Computed values

Compound, Symmetry, System, Theory, Result, experiment
karrooite (magnesium dititanate), -, -, r²SCAN, mass density 3.66 g/cm3; decomposition energy ΔEd (compound minus competing phases) -2 meV per atom; E_coh 6.44 eV/atom, density = 3.58 g/cm³
barium zirconium ruthenium oxide Ba3ZrRu2O9, P63/mmc, (10-11) slab, r²SCAN, E_surf 1.26 J/m², -
magnesium cadmium telluride MgCd2Te3, Imm2, -, r2SCAN+rVV10, mass density 5.12 g/cm3; decomposition energy ΔEd (compound minus competing phases) 2 meV per atom; E_coh 2.68 eV/atom, -
Cd2TeS, R3m, (01-18) surface, r2SCAN+rVV10, E_surf 0.39 J/m², -
Cu5Au6In intermetallic, P2/m, -, r²SCAN, atomic volume 15.3 Å³ per atom, -
gallium aluminum antimonide GaAl4Sb5, Imm2, -, phonons at Γ and the response to a field (r2SCAN), "relative permittivity εr (static, AMSET input) 12.3; effective polar phonon energy 36 meV", -
Cu2SiS3, Cmc21, "temperature: 600, carriers: electrons, doping: 19", r²SCAN, longitudinal (P-wave) modulus fed into AMSET 141 GPa, -
lead zirconium oxide PbZrO4, P2/c, -, r²SCAN, shear modulus G 61 GPa; elastic modulus (E) 161 GPa, -